Calculated properties

In6NiRh5(001) surface in P2/m, t_film = 13.7 Å
functional: r²SCAN
remark: doubtful: the k-mesh, or the interpolation on it, may be too coarse
workfunction: 4.6 eV

SiTi2(10-10) surface in P6_3/mmc, t_film = 7.6 Å
functional: r²SCAN
workfunction: 4.1 eV

Mg2Ni2Sc3(110) surface in Cmmm, t_film = 10.8 Å
functional: PBEsol
workfunction: 3.7 eV

GdO4Sr2(010) surface in Pbam, t_film = 10.0 Å
functional: PBEsol
workfunction: 4.2 eV

Co2RhSc3(101) surface in P4/mmm, t_film = 11.8 Å
functional: HSE06
remark: doubtful
workfunction: 3.5 eV

PdSb2Zr, (100)-oriented slab, slab thickness of about 8 Å, indexed in the ordered cell, Sb atoms nearest the surface replaced with Bi
functional: rVV10
workfunction: 4.3 eV

Ag5Ba6Pd(100) surface in Cmmm, t_film = 8.4 Å
functional: r²SCAN
workfunction: 2.4 eV

La4Sc(110) surface in I4/mmm, t_film = 10.2 Å
functional: PBEsol
workfunction: 2.9 eV

AlAu(001) surface in P4/nmm, t_film = 10.5 Å
functional: r²SCAN
workfunction: 4.2 eV

FeNi4Al in C2/m, (100) surface, 11.4 Å film
functional: HSE06
remark: doubtful
workfunction: 3.9 eV

Al3Co2Cu(101) surface in P4/mmm, t_film = 13.4 Å
functional: HSE06
remark: doubtful: the cells may be in different spin or electronic states, so their differences needn't come from the stated change
workfunction: 3.9 eV

Ga2S4Sb(100) surface in I4/m, t_film = 3.6 Å
functional: PBEsol
workfunction: 5.8 eV

AlFe4Si2V(11-20) surface in R-3m, t_film = 9.8 Å
functional: WC
workfunction: 4.8 eV

Mo11V(001) surface in Immm, t_film = 13.2 Å
functional: PBEsol
workfunction: 4.7 eV

GeNb2Ni2Si(010) surface in Pmc2_1, t_film = 14.2 Å
functional: PBEsol
workfunction: 4.2 eV

CHfSiZr(110) surface in P4/mmm, t_film = 7.5 Å
functional: PBEsol
workfunction: 4.7 eV

CoNiTe4(010) surface in C2/m, t_film = 3.8 Å
functional: PBEsol
workfunction: 4.4 eV

MoZn3 in Pm-3m, (111) surface, 8.8 Å film
functional: MS1
workfunction: 4.4 eV

ScZr3Cu4 in P4/mmm, (110) surface, 9.1 Å film
functional: r2SCAN+SOC
workfunction: 3.6 eV

L21 Pd2SnTi(110) surface, t_film = 9.0 Å
functional: PBEsol
workfunction: 4.4 eV

AgPd8(110) surface in I4/mmm, t_film = 11.7 Å
functional: OFR2
workfunction: 5.1 eV

Mo3Ru4W(11-20) surface in P-6m2, t_film = 4.1 Å
functional: r²SCAN
workfunction: 4.0 eV

ScHfCo2 in P4/mmm, (110) surface, 8.8 Å film
functional: r²SCAN
workfunction: 4.1 eV

Hf4TaN4 in I4/m, (001) surface, 9.1 Å film
functional: WC
workfunction: 2.6 eV